First-principles data

## Y<sub>2</sub>CuPd [Fm-3m, cubic]
PBEsol results
remark: without LO-TO splitting
top optical phonon: 169 cm-1

## WMoSe<sub>3</sub>Te [P3m1, trigonal]
r2SCAN+D3(BJ) results
remark: without LO-TO splitting
top optical phonon: 330 cm-1

## GaAlS<sub>3</sub> [Cc, monoclinic], under uniaxial strain of +0.5% in the [001] direction
PBEsol results
remark: without LO-TO splitting
top optical phonon: 492 cm-1

## Pb<sub>3</sub>CdSeTe<sub>3</sub> [Amm2, orthorhombic]
PBEsol results
remark: without LO-TO splitting
top optical phonon: 138 cm-1

## ZrSn<sub>2</sub>S<sub>4</sub>Se<sub>2</sub> [Cm, monoclinic], +0.75% (010) biaxial strain
HSE06+D3(BJ) results
remark: without LO-TO splitting
top optical phonon: 339 cm-1

## Ni<sub>6</sub>Ga<sub>4</sub>AlSn [I4/mmm, tetragonal]
r2SCAN results
remark: without LO-TO splitting
top optical phonon: 278 cm-1

## MgGeS<sub>2</sub> [P6<sub>3</sub>mc, hexagonal], cell parameters taken from MgSnS<sub>2</sub>
rVV10 results
remark: without LO-TO splitting
top optical phonon: 337 cm-1

## gallium monoselenide [Fm-3m, cubic]
PBEsol results
remark: without LO-TO splitting
top optical phonon: 107 cm-1
measured: GaSe (ε, P-6m2): highest zone-centre phonon = 308 cm⁻¹ (298 K, A1' mode, Raman)